At the r2SCAN level, ZnSc2Al2O7 [R3m] shows a magnetic moment of 0.0 μB per atom. According to PBE, ScIrAs [Pnma] has a magnetic moment of 0.0 μB per atom. At the r2SCAN level, Ac₂TeO₆ [P321] shows a magnetic moment of 0.0 μB per atom. According to r2SCAN, BaCuC [C2/m] has a magnetic moment of 0.0 μB per atom. According to r2SCAN, TbCo₂As₂ [I4/mmm] (remark: 4f moments left out) has a magnetic moment of 0.4 μB per atom. According to r2SCAN, Ir₃GaB₂ [I4̄m2] has a magnetic moment of 0.0 μB per atom. According to r2SCAN, ScZrV₂Ge₂ [P4mm] has a magnetic moment of 0.0 μB per atom. According to r2SCAN+rVV10, LiNpO₄ [Cmmm] has a magnetic moment of 0.0 μB per atom. At the r2SCAN level, HfSnO4 [P21212] shows a magnetic moment of 0.0 μB per atom. At the r2SCAN level, Cu₂Zn₂S₃ [P6̄m2] shows a magnetic moment of 0.0 μB per atom. According to r2SCAN, SnNbS₂ [P6₃/mmc] has a magnetic moment of 0.0 μB per atom. According to r2SCAN, KCdPO4 [P63] has a magnetic moment of 0.0 μB per atom. At the r2SCAN level, LiBa₂P [P6₃/mmc] shows a magnetic moment of 0.1 μB per atom. At the r2SCAN level, Na₂VPN₄ [I4̄] shows a magnetic moment of 0.0 μB per atom. According to PBE, YMgIn [P6̄2m] has a magnetic moment of 0.0 μB per atom. At the r2SCAN+rVV10 level, ordered In₀.₅Al₀.₅S [P2₁/c] shows a magnetic moment of 0.0 μB per atom.